Calculations on P guest atoms at the symmetric (10-12)[1-210] tilt boundary of hcp Ru (on Ru sites, solute coverage 5.84 atoms/nm²) with DFT-r2SCAN yield a shortest P–Ru interatomic distance of 2.39 Å, a smallest distance between two P atoms of 2.70 Å, a Bader partial charge on the P solute of -0.17 e and an extra boundary-normal displacement of the grains compared with the clean boundary (positive = expansion) of -0.27 Å.